W(110) slab (space group Im-3m), 8.9 Å slab by DFT-PBE -> density of states within about 0.2 eV of the Fermi energy 0.716 states/eV per atom
Si3N4, (0001) slab, ~7 Å thick, outermost N replaced by Sb by rev-vdW-DF2 -> ionisation energy 5.4 eV
InPdLi2(110) slab (space group F-43m), 4.5 Å slab by DFT (LDA) -> density of states within about 0.2 eV of the Fermi energy 0.353 states/eV per atom
Co2BeSi (space group Fm-3m) by DFT-PBEsol -> cell length a 5.325 Å
MoWTe4 (space group Cm), ultrathin sheet, 2 ML by rVV10 (remark: doubtful) -> E_vac − E_CBM 3.9 eV
ZrTiSe2Te2 (space group Pm), P substituting for Se (next to 2 Ti and 1 Zr), 1 in 8 by PBE+D3(BJ) -> energy of substitution 1.2 eV
rock-salt PbSe (space group Fm-3m), (001) surface, 18.5 Å film by DFT-PBE -> computed band gap 0.9 eV; vs experimental value: bulk PbSe (NaCl type, Fm-3m): band gap = 0.26 eV (at L)
K2Pb2Si2O7 (space group P-3), (10-10) surface, 14.9 Å film by DFT-PBEsol -> E_vac − E_CBM 1.7 eV
Hg3MgS3O (space group P3m1) by PBE0 (remark: doubtful: the k-mesh, or the interpolation on it, may be too coarse) -> computed band gap 0.6 eV
baddeleyite-type TaNO by DFT-r2SCAN (remark: doubtful: it includes the strain energy of another functional's geometry) -> E_f -2.2 eV/atom
NiZrSi2(100) slab (space group Pmn2_1), 5.8 Å slab by PET-OMat-S (machine-learned potential) -> surface energy γ 1.4 J/m²
BaFI, ultrathin sheet by DFT-PBEsol -> E_vac − E_CBM 2.6 eV